## Cu$_{2}$Au$_{6}$Zn (space group #136)
r2SCAN meta-GGA results
mean Bader effective charge Q$_{B}$ of Cu: 0.39 e
mean Bader effective charge Q$_{B}$ of Au: -0.25 e
mean Bader effective charge Q$_{B}$ of Zn: 0.69 e

## VPd$_{4}$Au (space group #47)
r2SCAN meta-GGA results
mean Bader effective charge Q$_{B}$ of V: 1.19 e
mean Bader effective charge Q$_{B}$ of Pd: -0.26 e
mean Bader effective charge Q$_{B}$ of Au: -0.15 e

## Ca$_{3}$Ag$_{3}$Zn$_{8}$ (space group #71)
r2SCAN meta-GGA results
mean Bader effective charge Q$_{B}$ of Ca: 1.38 e
mean Bader effective charge Q$_{B}$ of Ag: -0.51 e
mean Bader effective charge Q$_{B}$ of Zn: -0.33 e

## Ba$_{3}$H$_{5}$Cl (space group #63)
r2SCAN meta-GGA results
mean Bader effective charge Q$_{B}$ of Ba: 1.47 e
mean Bader effective charge Q$_{B}$ of H: -0.71 e
mean Bader effective charge Q$_{B}$ of Cl: -0.84 e

## La$_{2}$Si$_{3}$O$_{9}$ (space group #12)
r2SCAN meta-GGA results
mean Bader effective charge Q$_{B}$ of La: 2.24 e
mean Bader effective charge Q$_{B}$ of Si: 3.31 e
mean Bader effective charge Q$_{B}$ of O: -1.60 e

## Ca$_{2}$RhPdN (space group #123)
r2SCAN meta-GGA results
mean Bader effective charge Q$_{B}$ of Ca: 1.40 e
mean Bader effective charge Q$_{B}$ of Rh: -0.21 e
mean Bader effective charge Q$_{B}$ of Pd: -1.23 e
mean Bader effective charge Q$_{B}$ of N: -1.36 e

## Pd8Zn2Al (space group C2/m)
r2SCAN meta-GGA results
mean Bader effective charge Q$_{B}$ of Pd: -0.36 e
mean Bader effective charge Q$_{B}$ of Zn: 0.53 e
mean Bader effective charge Q$_{B}$ of Al: 1.79 e

## KMn$_{8}$O$_{16}$ (space group #2)
r2SCAN+U results
mean Bader effective charge Q$_{B}$ of K: 0.90 e
mean Bader effective charge Q$_{B}$ of Mn: 2.00 e
mean Bader effective charge Q$_{B}$ of O: -1.06 e

## KTiPSe$_{5}$ (space group #12)
r2SCAN+rVV10 results
mean Bader effective charge Q$_{B}$ of K: 0.84 e
mean Bader effective charge Q$_{B}$ of Ti: 1.72 e
mean Bader effective charge Q$_{B}$ of P: 0.50 e
mean Bader effective charge Q$_{B}$ of Se: -0.61 e

## CrZrO$_{4}$ (space group #13)
r2SCAN+U results
mean Bader effective charge Q$_{B}$ of Cr: 2.08 e
mean Bader effective charge Q$_{B}$ of Zr: 2.71 e
mean Bader effective charge Q$_{B}$ of O: -1.20 e

## LaTi$_{4}$(PO$_{4}$)$_{6}$ (space group #1)
r2SCAN+U results
mean Bader effective charge Q$_{B}$ of La: 2.32 e
mean Bader effective charge Q$_{B}$ of Ti: 2.43 e
mean Bader effective charge Q$_{B}$ of P: 3.90 e
mean Bader effective charge Q$_{B}$ of O: -1.48 e

## Mg$_{2}$Au$_{4}$GaSn (space group #166)
r2SCAN meta-GGA results
mean Bader effective charge Q$_{B}$ of Mg: 1.65 e
mean Bader effective charge Q$_{B}$ of Au: -1.07 e
mean Bader effective charge Q$_{B}$ of Ga: 0.56 e
mean Bader effective charge Q$_{B}$ of Sn: 0.41 e

## La$_{2}$Co$_{5}$Zn$_{12}$ (space group #166)
r2SCAN meta-GGA results
mean Bader effective charge Q$_{B}$ of La: 1.41 e
mean Bader effective charge Q$_{B}$ of Co: -0.17 e
mean Bader effective charge Q$_{B}$ of Zn: -0.16 e

## Mg$_{2}$Co$_{5}$B$_{4}$ (space group #69)
r2SCAN meta-GGA results
mean Bader effective charge Q$_{B}$ of Mg: 1.66 e
mean Bader effective charge Q$_{B}$ of Co: -0.31 e
mean Bader effective charge Q$_{B}$ of B: -0.44 e

## Co$_{3}$InSn$_{2}$ (space group #191)
r2SCAN meta-GGA results
mean Bader effective charge Q$_{B}$ of Co: -0.26 e
mean Bader effective charge Q$_{B}$ of In: 0.34 e
mean Bader effective charge Q$_{B}$ of Sn: 0.21 e

## MnU2N3 (space group Immm)
r2SCAN meta-GGA results
mean Bader effective charge Q$_{B}$ of Mn: 0.89 e
mean Bader effective charge Q$_{B}$ of U: 2.00 e
mean Bader effective charge Q$_{B}$ of N: -1.63 e

## La$_{2}$Au$_{3}$ZnSi$_{4}$ (space group #115)
r2SCAN meta-GGA results
mean Bader effective charge Q$_{B}$ of La: 1.60 e
mean Bader effective charge Q$_{B}$ of Au: -1.33 e
mean Bader effective charge Q$_{B}$ of Zn: 0.08 e
mean Bader effective charge Q$_{B}$ of Si: 0.17 e

## Sr$_{2}$Pt$_{2}$Sn (space group #15)
r2SCAN meta-GGA results
mean Bader effective charge Q$_{B}$ of Sr: 1.36 e
mean Bader effective charge Q$_{B}$ of Pt: -1.30 e
mean Bader effective charge Q$_{B}$ of Sn: -0.12 e

## Pd$_{2}$PtAg$_{2}$ (space group #166)
r2SCAN meta-GGA results
mean Bader effective charge Q$_{B}$ of Pd: -0.01 e
mean Bader effective charge Q$_{B}$ of Pt: -0.10 e
mean Bader effective charge Q$_{B}$ of Ag: 0.06 e

## Li$_{4}$U$_{3}$NpS$_{8}$ (space group #166)
r2SCAN meta-GGA results
mean Bader effective charge Q$_{B}$ of Li: 0.91 e
mean Bader effective charge Q$_{B}$ of U: 1.89 e
mean Bader effective charge Q$_{B}$ of Np: 1.79 e
mean Bader effective charge Q$_{B}$ of S: -1.39 e

## FeAl$_{2}$S$_{4}$ (space group #121)
r2SCAN meta-GGA results
mean Bader effective charge Q$_{B}$ of Fe: 1.09 e
mean Bader effective charge Q$_{B}$ of Al: 2.34 e
mean Bader effective charge Q$_{B}$ of S: -1.44 e

## Ni3Te2 (space group R32)
r2SCAN meta-GGA results
mean Bader effective charge Q$_{B}$ of Ni: 0.04 e
mean Bader effective charge Q$_{B}$ of Te: -0.07 e

## YCu$_{8}$Al$_{4}$ (space group #139)
r2SCAN meta-GGA results
mean Bader effective charge Q$_{B}$ of Y: 1.71 e
mean Bader effective charge Q$_{B}$ of Cu: -0.82 e
mean Bader effective charge Q$_{B}$ of Al: 1.21 e

## ordered Hf$_{1.5}$Zr$_{0.5}$Si (space group #42)
r2SCAN meta-GGA results
mean Bader effective charge Q$_{B}$ of Hf: 0.77 e
mean Bader effective charge Q$_{B}$ of Zr: 1.01 e
mean Bader effective charge Q$_{B}$ of Si: -1.67 e

## Tl$_{3}$YSc$_{2}$Se$_{6}$ (space group #12)
r2SCAN+rVV10 results
mean Bader effective charge Q$_{B}$ of Tl: 0.57 e
mean Bader effective charge Q$_{B}$ of Y: 1.95 e
mean Bader effective charge Q$_{B}$ of Sc: 1.81 e
mean Bader effective charge Q$_{B}$ of Se: -1.21 e

## Na$_{2}$Sr$_{3}$Cl$_{8}$ (space group #12)
r2SCAN+rVV10 results
mean Bader effective charge Q$_{B}$ of Na: 0.89 e
mean Bader effective charge Q$_{B}$ of Sr: 1.62 e
mean Bader effective charge Q$_{B}$ of Cl: -0.83 e

## Ca3La2UP6 (space group C2/m, no. 12)
r2SCAN+rVV10 results
mean Bader effective charge Q$_{B}$ of Ca: 1.45 e
mean Bader effective charge Q$_{B}$ of La: 1.70 e
mean Bader effective charge Q$_{B}$ of U: 1.84 e
mean Bader effective charge Q$_{B}$ of P: -1.60 e

## MgRh$_{2}$Ga$_{2}$ (space group #127)
r2SCAN meta-GGA results
mean Bader effective charge Q$_{B}$ of Mg: 1.56 e
mean Bader effective charge Q$_{B}$ of Rh: -1.11 e
mean Bader effective charge Q$_{B}$ of Ga: 0.33 e

## AuBi$_{2}$ (space group #205)
r2SCAN+rVV10 results
mean Bader effective charge Q$_{B}$ of Au: -0.70 e
mean Bader effective charge Q$_{B}$ of Bi: 0.35 e

## Co4PdPt4 (space group I4/mmm)
r2SCAN meta-GGA results
mean Bader effective charge Q$_{B}$ of Co: 0.42 e
mean Bader effective charge Q$_{B}$ of Pd: -0.03 e
mean Bader effective charge Q$_{B}$ of Pt: -0.42 e

## C$_{8}$H$_{11}$NO$_{3}$S$_{2}$ (space group #2)
r2SCAN+rVV10 results
mean Bader effective charge Q$_{B}$ of C: 0.33 e
mean Bader effective charge Q$_{B}$ of H: 0.07 e
mean Bader effective charge Q$_{B}$ of O: -1.03 e
mean Bader effective charge Q$_{B}$ of N: -0.75 e
mean Bader effective charge Q$_{B}$ of S: 0.18 e

## Ga$_{8}$Al (space group #2)
r2SCAN meta-GGA results
mean Bader effective charge Q$_{B}$ of Ga: -0.07 e
mean Bader effective charge Q$_{B}$ of Al: 0.56 e